crystal & case & theory & remark & minimum log10 ratio of the uptake rate on Ru(0001) to that on SiOCH at 250 °C & minimum log10 ratio of the uptake rate on Ru(0001) to that on SiOCH at 350 °C & orders of magnitude by which uptake on Ru(0001) is faster than on SiOCH at 250 °C, upper limit & orders of magnitude by which uptake on Ru(0001) is faster than on SiOCH at 350 °C, upper limit \\
\hline
bare Ru(0001) surface versus a methylated amorphous SiO$_{2}$ surface used to model SiOCH, with 2.8 Si-CH$_{3}$ and 1.4 OH per nm² & initial uptake of tricarbonyl(trimethylenemethane)ruthenium after the inhibitor pentanenitrile (100 Pa; a full layer wherever it stays), gas-phase precursor at a pressure of 10 Pa & transition-state theory on rev-vdW-DF2//r²SCAN+rVV10 (no better than guessing on published processes) & this method missed its lab check on sticking probabilities; first steps on ideal surfaces, not a film's selectivity; one patch of a glass that a learned potential made; the limits are for a further step that takes 1 s or no time; the slab may have a lower form; this approach missed its lab check on selectivity; uptake on Ru(0001) is rough; uptake on SiOCH may be too low & -0.7 & -0.7 & 1.7 & 3.4 \\